DFT results

At the r²SCAN level, HfZr₃Zn₂ (P4mm) shows a mean atomic volume of 20.2 A^3/atom.
According to GGA-PBEsol, NbW₃Ti₂C₃ (P3m1) has a mean atomic volume of 12.6 A^3/atom.